With DFT (PBEsol), we obtain for Mo_Pt⁰ in MoCr4Pt intermetallic (space group F-43m) (supercell of 24 atoms) a DOS within ~0.4 eV of E_F of 0.996 states/eV per atom. Calculations on PtPdTeSe3 (space group Pc) with rev-vdW-DF2 yield a DOS within ~0.4 eV of E_F of 0.322 states/eV per atom. With hybrid DFT (HSE06), we obtain for v_C⁰ in Ta4CN (space group C2/m) (supercell of 36 atoms) a DOS within ~0.4 eV of E_F of 0.358 states/eV per atom. With DFT (PBEsol), we obtain for Ta4VMoC4 (space group P-1) a DOS within ~0.4 eV of E_F of 0.562 states/eV per atom.